Simulation summary

With DFT (r2SCAN), we obtain for a (112)-oriented surface of CoRh3O6 [P2_1] (spin-paired calculation) (remark: may be polar) a surface energy γ of 2.05 J/m2.
Calculations on a (0001)-oriented surface of AcAlSi [P-6m2] with DFT (r2SCAN) yield a surface energy γ of 1.20 J/m2.
Calculations on the (0001) surface of CaY2Cu3Si3 [P-6m2] (another cut) with DFT (r2SCAN) yield a surface energy γ of 1.27 J/m2.
Calculations on a (010)-oriented surface of Tl2PdSe2 [Cmmm] with r2SCAN+rVV10 yield a surface energy γ of 0.42 J/m2.
Calculations on a (210)-oriented surface of PaRu [Pm-3m] with DFT-PBE (remark: perhaps lowered by a distortion) yield a surface energy γ of 1.05 J/m2.
With r2SCAN+rVV10, we obtain for a (001)-oriented surface of Ba2CuO2At [Pmmn] a surface energy γ of 0.23 J/m2.
Calculations on a (001)-oriented surface of BiTh3O5 [P4/nmm] with r2SCAN+rVV10 yield a surface energy γ of 0.36 J/m2.
With r2SCAN+rVV10, we obtain for a (211)-oriented surface of CsBaAs [F-43m] (remark: may be polar) a surface energy γ of 0.41 J/m2.
Calculations on a (311)-oriented surface of CsCa(CN)3 [Fm-3m] with r2SCAN+rVV10 yield a surface energy γ of 0.38 J/m2.
Calculations on a (100)-oriented surface of CaPb2O5 [C2/c] with r2SCAN+rVV10 yield a surface energy γ of 0.76 J/m2.
Calculations on the (10-11) surface of BaPd2 [P6/mmm] with DFT-PBE yield a surface energy γ of 0.71 J/m2.
Calculations on a (100)-oriented surface of full-Heusler YPd2Bi with r2SCAN+rVV10 yield a surface energy γ of 1.29 J/m2.
With r2SCAN+rVV10, we obtain for a (001)-oriented surface of wülfingite (Zn(OH)2) a surface energy γ of 0.80 J/m2.
Calculations on a (111)-oriented surface of CaScAg2 [Fm-3m] with DFT-PBE yield a surface energy γ of 0.81 J/m2.
Calculations on the (100) surface of CaN [C2/m] with r2SCAN+rVV10 (remark: may be polar) yield a surface energy γ of 0.81 J/m2.
Calculations on a (110)-oriented surface of Ac2TlIn [Pm-3m] with r2SCAN+rVV10 yield a surface energy γ of 0.87 J/m2.